Calculated properties

compound  system  functional  remark  molecular ΔE_ads (negative for binding) [eV]
amorphous SiO₂ with 4.1×10¹⁴ OH/cm²  Mo(CO)6 adsorbed on a full inhibitor layer of bis(dimethylamino)dimethylsilane (bound by SiMe2(NMe2)2 + H* → SiC4H12N* + C2H7N; 2.1 per nm²), A = 1.45 nm² per cell  r2SCAN+rVV10  not checked against measurements; one patch of a glass that a learned potential made; the slab has a lower form  -0.55
bare Ru(0001)  RuO4 adsorbed on a full inhibitor layer of butylphosphonic acid (bound by BuPO3H2 → PC4H10O3* + ½ H2; 5.7 per nm²), 1.57 nm² cell  r2SCAN+rVV10  not checked against measurements; the adsorbed precursor is ionized, so this holds only at about one per cell; the reference layer relaxed to a lower form  -1.14